DFT results

compound & symmetry & case & measured & functional & remark & E$_{vac}$ − E$_{VBM}$ [eV] \\
\hline
tetragonal Ca1 S3 Sn2(110) & I4/mmm, No. 139 & 5.7 Å thick film & - & DFT (r2SCAN) & - & 4.44 \\
triclinic Cl4 Sr1(100) & P-1, No. 2 & 5.1 Å thick film & - & hybrid DFT (HSE06) & - & 8.52 \\
rhombohedral Hf1 S2 & R-3m, No. 166 & ultrathin sheet, 1-layer slab & - & HSE12 & - & 7.21 \\
trigonal Ba1 O6 Ta2(10-11) & P-31m, No. 162 & 10.7 Å thick film & - & DFT (r2SCAN) & - & 7.25 \\
monoclinic Br1 Li1 O2 Po1(010) & P2$_{1}$/m, No. 11 & 8.2 Å thick film & - & hybrid DFT (HSE06) & - & 7.15 \\
rhombohedral ordered PbSnSe$_{0.5}$Te$_{1.5}$(10-10) & R-3m, No. 166 & 3.8 Å thick film & - & hybrid DFT (HSE06) & - & 4.45 \\
ZrW2O8 & P-3m1 & sheet, 2 layers & - & HSE06+D3(BJ) & - & 10.12 \\
tetragonal Mg3 Mn1 O4(100) & I4/mmm, No. 139 & 6.4 Å thick film & - & HSE12 & not the ground state; doubtful: this k-mesh is coarse for a metal & 3.87 \\
orthorhombic Cu2 Se3 Si1(010) & Imm2, No. 44 & 11.5 Å thick film & - & HISS & - & 5.31 \\
2H-SnS$_{2}$ & - & ultrathin sheet, 5 ML & SnS2 (P-3m1): ionisation energy = 6.44 eV (single crystal, 300 K, slight surface contamination, possible band bending, XPS) & PBEsol+D3(BJ) & - & 6.70 \\
rhombohedral Ge1 Si5(0001) & R32, No. 155 & H-passivated thin film, t = 12.7 Å & - & TASK & - & 4.58 \\
monoclinic As2 Cs2 Ga2 O1(110) & C2/m, No. 12 & 7.6 Å thick film & - & DFT (LDA) & - & 2.98 \\